Calculated properties

According to r2SCAN+rVV10, C14H20N2S2 [P21/c] has a C 2p orbital occupancy per atom of 2.9, a carbon 2p band centre (filled states only, valence band top at zero) of -4.67 eV, a H 1s orbital occupancy per atom of 0.7, a hydrogen 1s band centre (filled states only, valence band top at zero) of -4.94 eV, a N 2p orbital occupancy per atom of 3.5 and a nitrogen 2p band centre (filled states only, valence band top at zero) of -3.72 eV. According to r2SCAN meta-GGA, LiAsF$_{6}$ (lithium hexafluoroarsenate(V)) [R$\bar{3}$, no. 148] has an As 4s orbital occupancy per atom of 0.6, an arsenic 4s band centre (filled states only, valence band top at zero) of -8.31 eV, an As 4p orbital occupancy per atom of 0.9, an arsenic 4p band centre (filled states only, valence band top at zero) of -4.55 eV, a F 2p orbital occupancy per atom of 5.6 and a fluorine 2p band centre (filled states only, valence band top at zero) of -1.60 eV. At the HSE06 hybrid DFT level, ClH$_{3}$Ni$_{2}$O$_{3}$ [R$\bar{3}$m, no. 166] shows a magnitude of the largest Ni magnetic moment within atomic spheres of 1.73 Bohr magnetons. At the r2SCAN meta-GGA level, AgCaGa$_{2}$Zn$_{2}$ [P$\bar{3}$m1, no. 164] shows a K$_{0}$ of 64 GPa. At the r2SCAN+rVV10 level, C17H18O4S [P21] shows a hole effective mass along a of 11 mₑ and an effective mass of holes in the b direction of 11 mₑ. According to r2SCAN+rVV10, anhydrous guanine (C$_{5}$H$_{5}$N$_{5}$O) has a N 2p orbital occupancy per atom of 3.6 and a nitrogen 2p band centre (filled states only, valence band top at zero) of -5.17 eV. At the r2SCAN meta-GGA level, AuSnSrZn$_{2}$ [I4mm, no. 107] shows an Au 5d orbital occupancy per atom of 9.8, a barycentre of the filled part of the Au 5d band referenced to the Fermi energy of -4.82 eV, a Zn 3d orbital occupancy per atom of 10, a barycentre of the filled part of the Zn 3d band referenced to the Fermi energy of -7.43 eV, a Sn 5s orbital occupancy per atom of 1.7 and a barycentre of the filled part of the Sn 5s band referenced to the Fermi energy of -7.45 eV. At the r2SCAN meta-GGA level, AuBaGa$_{3}$ [I4mm, no. 107] shows a Ga 4p orbital occupancy per atom of 2.3 and a barycentre of the filled part of the Ga 4p band referenced to the Fermi energy of -3.00 eV. According to r2SCAN+rVV10, PdPt2Bi4 [C2/m] has a formation enthalpy of -0.27 eV/atom. At the r2SCAN+U+rVV10 level, BrFeI [P$\bar{1}$, no. 2] shows a V$_{zz}$ at the Fe nucleus of 18.7 ×10²¹ V/m², a Fe-site field-gradient asymmetry parameter of 0.32, a V$_{zz}$ at the I nucleus of -28.2 ×10²¹ V/m², an I-site field-gradient asymmetry parameter of 0.10, an I NQCC (absolute value) of 469 MHz and a position of the highest-frequency peak in the iodine NQR spectrum of 140 MHz. According to r2SCAN+U+rVV10, Rb2MoI2Br4 [C2/m, #12] has an abs(m$_{spin}$) on Mo (SOC) of 1.60 Bohr magnetons. At the r2SCAN meta-GGA level, Ga$_{8}$PtZr$_{2}$ [P4/mmm, no. 123] shows a V$_{zz}$ at the Zr nucleus of -1.75 ×10²¹ V/m², a Zr-site field-gradient asymmetry parameter of 0.00, a Zr NQCC (absolute value) of 7.44 MHz and a position of the highest-frequency peak in the zirconium NQR spectrum of 2.23 MHz.